## MFM capacitor at V = 0 (film: Pca21 Hf$_{0.5}$Zr$_{0.5}$O$_2$ (001), both electrodes: Mo (110)), 8 cation monolayers, ordered alloy, bcc Mo adapted to the film's in-plane lattice, sharp single-domain model, polarization taken relative to cubic fluorite, top interface with all outermost cations substituted by V and 1/2 additional O per outermost cation, polarization pointing from the top interface toward the bottom
LDA on r2SCAN+rVV10 geometries results
remark: not checked against measurements; sensitive to spin
n-type Schottky barrier shift at the top interface with respect to the stoichiometric case: 0.62 eV

## MFM capacitor at V = 0 (film: Pca21 Hf$_{0.5}$Zr$_{0.5}$O$_2$ (001), both electrodes: TiN (111) with Ti termination), 8 cation planes thick, ordered alloy, rock-salt TiN strained to fit the film, abrupt single-domain model, polarization counted from cubic fluorite, with Sc in place of all the outermost cations and 1/2 O removed for each outermost cation at its top interface, polarized away from the top interface
LDA on r2SCAN+rVV10 geometries results
remark: not checked against measurements; the film became distorted at an interface; the reference film became distorted at an interface
n-type Schottky barrier shift at the top interface with respect to the stoichiometric case: 0.96 eV

## a shorted capacitor of polar (Pca21) Hf0.5Zr0.5O2 (001) between W(110) electrodes, 8 cation planes thick, ordered alloy, bcc W strained to fit the film, abrupt single-domain model, polarization counted from cubic fluorite, with La in place of all the outermost cations and 1/2 O removed for each outermost cation at its top interface, polarized toward the top interface
r2SCAN+rVV10 results
remark: not checked against measurements
n-type Schottky barrier shift at the top interface with respect to the stoichiometric case: -0.49 eV

## MFM capacitor at V = 0 (film: Pca21 Hf$_{0.5}$Zr$_{0.5}$O$_2$ (001), both electrodes: RuO$_2$ (100) with O termination), 8 cation planes thick, ordered alloy, rutile RuO2 strained to fit the film, abrupt single-domain model, polarization counted from cubic fluorite, with 1/2 O removed and 1/2 N added for each outermost cation at its top interface, polarized away from the top interface
PBEsol on r2SCAN+rVV10 geometries results
remark: not checked against measurements; an electrode reconstructed; sensitive to spin; sensitive to spin in the reference capacitor; the reference film became distorted at an interface
n-type Schottky barrier shift at the top interface with respect to the stoichiometric case: -0.72 eV

## MFM capacitor at V = 0 (film: Pca21 Hf$_{0.5}$Zr$_{0.5}$O$_2$ (001), both electrodes: TaN (111) with Ta termination), t = 8 cation layers, ordered alloy, B1 TaN strain-matched to the film, abrupt monodomain model, P = 0 for cubic fluorite, 1/2 excess F per outermost cation at the top interface, P pointing from bottom to top
LDA on r2SCAN+rVV10 geometries results
remark: not checked against measurements; an electrode reconstructed; an electrode reconstructed in the reference capacitor
n-type Schottky barrier shift at the top interface with respect to the stoichiometric case: -0.87 eV

## MFM capacitor at V = 0 (film: Pca21 ZrO$_2$ (001), both electrodes: W (110)), 8 cation planes thick, bcc W strained to fit the film, abrupt single-domain model, polarization counted from cubic fluorite, with 1/2 F added for each outermost cation at its top interface, polarized toward the top interface
PBEsol on r2SCAN+rVV10 geometries results
remark: not checked against measurements
n-type Schottky barrier shift at the top interface with respect to the stoichiometric case: -0.16 eV

## MFM capacitor at V = 0 (film: Pca21 ZrO$_2$ (001), both electrodes: TiN (111) with Ti termination), 8 cation planes thick, rock-salt TiN strained to fit the film, abrupt single-domain model, polarization counted from cubic fluorite, with 1/2 O removed and 1/2 F added for each outermost cation at its top interface, polarized away from the top interface
r2SCAN+rVV10 results
remark: not checked against measurements; a band edge is near the Fermi level in r2SCAN+rVV10, so carriers may spill into the film; electrons in the film probably pin an interface's barrier; a band edge is near the Fermi level in r2SCAN+rVV10, so carriers may spill into the film in the reference capacitor; electrons in the film probably pin an interface's barrier in the reference capacitor
n-type Schottky barrier shift at the top interface with respect to the stoichiometric case: -0.07 eV

## short-circuited metal-insulator-metal stack (metal: W(110), insulator: wurtzite Al$_{0.67}$Sc$_{0.33}$N(0001)), 8 cation planes thick, ordered alloy with zigzag chains of the rarer cation, bcc W strained to fit the film, abrupt single-domain model, with 1/3 N removed for each outermost cation at its top interface, polarized away from the top interface
r2SCAN+rVV10 results
remark: not checked against measurements
n-type Schottky barrier shift at the top interface with respect to the stoichiometric case: -0.02 eV

## (0001)-oriented wurtzite Al$_{0.67}$Sc$_{0.33}$N between short-circuited titanium-terminated TiN(111) electrodes, 8 cation planes thick, ordered alloy with zigzag chains of the rarer cation, rock-salt TiN strained to fit the film, abrupt single-domain model, with Sc in place of all the outermost cations at its top interface, polarized away from the top interface
RPBE on r2SCAN+rVV10 geometries results
remark: not checked against measurements; the electrode is strained by up to 5.6%; carriers spilled into the film in r2SCAN+rVV10, so barriers and fields reflect a pinned band edge, not the interface
n-type Schottky barrier shift at the top interface with respect to the stoichiometric case: -1.20 eV

## MFM capacitor at V = 0 (film: Pca21 HfO$_2$ (111), both electrodes: Ru (0001)), 6 cation planes thick, hcp Ru strained to fit the film, abrupt single-domain model, polarization counted from cubic fluorite, with 1/2 O removed and 1/2 F added for each outermost cation at its top interface, polarized away from the top interface
PBEsol on r2SCAN+rVV10 geometries results
remark: not checked against measurements
n-type Schottky barrier shift at the top interface with respect to the stoichiometric case: -0.22 eV

## short-circuited metal-insulator-metal stack (metal: Pt(111), insulator: wurtzite Al$_{0.67}$Sc$_{0.33}$N(0001)), 8-cation-plane film, zigzag-chain ordered alloy, fcc Pt electrodes strained in-plane to match the film, sharp interfaces, single domain, terminal cation layer at the top interface fully substituted by Sc, P directed away from the top interface
PBEsol on r2SCAN+rVV10 geometries results
remark: not checked against measurements
n-type Schottky barrier shift at the top interface with respect to the stoichiometric case: 0.39 eV

## MFM capacitor at V = 0 (film: Pca21 HfO$_2$ (001), both electrodes: Mo (110)), 8 cation planes thick, bcc Mo strained to fit the film, abrupt single-domain model, polarization counted from cubic fluorite, with 1 O added for each outermost cation at its top interface, polarized toward the top interface
LDA on r2SCAN+rVV10 geometries results
remark: not checked against measurements
n-type Schottky barrier shift at the top interface with respect to the stoichiometric case: -0.43 eV

## short-circuited Pt(111)/Hf$_{0.5}$Zr$_{0.5}$O$_2$(111)/Pt(111) capacitor with the film in the ferroelectric Pca2_1 phase, 6 cation planes thick, ordered alloy, fcc Pt strained to fit the film, abrupt single-domain model, polarization counted from cubic fluorite, with Nb in place of all the outermost cations and 1/2 O added for each outermost cation at its top interface, polarized toward the top interface
RPBE on r2SCAN+rVV10 geometries results
remark: not checked against measurements; an electrode reconstructed; rough, as the potential in the film isn't linear; the film became distorted at an interface; an electrode reconstructed in the reference capacitor
n-type Schottky barrier shift at the top interface with respect to the stoichiometric case: -0.41 eV

## short-circuited Rh(111)/Hf$_{0.5}$Zr$_{0.5}$O$_2$(111)/Rh(111) capacitor with the film in the ferroelectric Pca2_1 phase, 6 cation planes thick, ordered alloy, fcc Rh strained to fit the film, abrupt single-domain model, polarization counted from cubic fluorite, with 1/2 H added for each outermost cation at its top interface, polarized away from the top interface
LDA on r2SCAN+rVV10 geometries results
remark: not checked against measurements
n-type Schottky barrier shift at the top interface with respect to the stoichiometric case: 0.09 eV

## MFM capacitor at V = 0 (film: Pca21 HfO$_2$ (001), both electrodes: W (110)), 8 cation planes thick, bcc W strained to fit the film, abrupt single-domain model, polarization counted from cubic fluorite, with 1 O added for each outermost cation at its top interface, polarized toward the top interface
PBEsol on r2SCAN+rVV10 geometries results
remark: not checked against measurements
n-type Schottky barrier shift at the top interface with respect to the stoichiometric case: -0.52 eV

## shorted BaTiO$_3$-based FeCAP (P4mm phase, (001) orientation) with Pt(001) electrodes, 17 cation planes, BaO termination, platinum (fcc) strained to fit the film, abrupt single-domain model, calcium replacing every outermost cation at the top interface, polarization pointing away from the top
RPBE on r2SCAN+rVV10 geometries results
remark: not checked against measurements
n-type Schottky barrier shift at the top interface with respect to the stoichiometric case: 0.30 eV

## slab of hexagonal wurtzite Al$_{0.67}$Sc$_{0.33}$N(0001) in contact on both sides with the (0001) surface of short-circuited ruthenium electrodes, 8 cation planes thick, ordered alloy with zigzag chains of the rarer cation, hcp Ru strained to fit the film, abrupt single-domain model, with 1/3 N removed for each outermost cation at its top interface, polarized away from the top interface
TASK on r2SCAN+rVV10 geometries results
remark: not checked against measurements
n-type Schottky barrier shift at the top interface with respect to the stoichiometric case: -0.18 eV

## short-circuited metal-insulator-metal stack (metal: Mo(110), insulator: wurtzite Al$_{0.67}$Sc$_{0.33}$N(0001)), 8 cation planes thick, ordered alloy with zigzag chains of the rarer cation, bcc Mo strained to fit the film, abrupt single-domain model, with Sc in place of all the outermost cations at its top interface, polarized toward the top interface
PBEsol on r2SCAN+rVV10 geometries results
remark: not checked against measurements
n-type Schottky barrier shift at the top interface with respect to the stoichiometric case: 0.76 eV

## short-circuited metal-insulator-metal stack (metal: Pt(111), insulator: wurtzite AlN(0001)), 8 cation planes thick, fcc Pt strained to fit the film, abrupt single-domain model, with 1 N added for each outermost cation at its top interface, polarized toward the top interface
TASK on r2SCAN+rVV10 geometries results
remark: not checked against measurements; an electrode reconstructed; an electrode reconstructed in the reference capacitor
n-type Schottky barrier shift at the top interface with respect to the stoichiometric case: -1.28 eV

## short-circuited Ir(111)/Hf$_{0.5}$Zr$_{0.5}$O$_2$(111)/Ir(111) capacitor with the film in the ferroelectric Pca2_1 phase, 6 cation planes thick, ordered alloy, fcc Ir strained to fit the film, abrupt single-domain model, polarization counted from cubic fluorite, with 1 O removed for each outermost cation at its top interface, polarized away from the top interface
PBEsol on r2SCAN+rVV10 geometries results
remark: not checked against measurements
n-type Schottky barrier shift at the top interface with respect to the stoichiometric case: -0.45 eV

## MFM capacitor at V = 0 (film: Pca21 ZrO$_2$ (001), both electrodes: Mo (110)), 8 cation planes thick, bcc Mo strained to fit the film, abrupt single-domain model, polarization counted from cubic fluorite, with 1/2 O added and 1/2 H added for each outermost cation at its top interface, polarized away from the top interface
RPBE on r2SCAN+rVV10 geometries results
remark: not checked against measurements
n-type Schottky barrier shift at the top interface with respect to the stoichiometric case: -0.16 eV

## MFM capacitor at V = 0 (film: Pca21 ZrO$_2$ (111), both electrodes: Ru (0001)), 6 cation planes thick, hcp Ru strained to fit the film, abrupt single-domain model, polarization counted from cubic fluorite, with 1/2 O removed and 1/2 F added for each outermost cation at its top interface, polarized toward the top interface
TASK on r2SCAN+rVV10 geometries results
remark: not checked against measurements
n-type Schottky barrier shift at the top interface with respect to the stoichiometric case: -0.12 eV

## polar o-phase (Pca21) Hf$_{0.5}$Zr$_{0.5}$O$_2$(001) with RuAl(110) top and bottom contacts shorted together, 8 ML (cation planes), ordered, CsCl-type RuAl strained in-plane to the film, sharp interfaces, single domain, cubic-fluorite reference for P, 1/2 extra H per terminal cation at the top interface, P away from the top interface
TASK on r2SCAN+rVV10 geometries results
remark: not checked against measurements
n-type Schottky barrier shift at the top interface with respect to the stoichiometric case: -0.18 eV

## a shorted capacitor of tetragonal (P4mm) PbTiO3 (001) between SrO-ended SrRuO3(001) electrodes, 17 cation planes thick, ending in TiO2, cubic perovskite SrRuO3 strained to fit the film, abrupt single-domain model, with Nb in place of all the outermost cations at its top interface, polarized away from the top interface, reached by spontaneous reversal from the opposite polarity
PBEsol on r2SCAN+rVV10 geometries results
remark: not checked against measurements; sensitive to the k-mesh; carriers spilled into the film in r2SCAN+rVV10, so barriers and fields reflect a pinned band edge, not the interface; electrons in the film probably pin an interface's barrier; sensitive to spin in the reference capacitor; a band edge is near the Fermi level in r2SCAN+rVV10, so carriers may spill into the film in the reference capacitor
shift of the top interface's electron barrier from the stoichiometric interface's (with the stoichiometric capacitor polarized the opposite way): 0.41 eV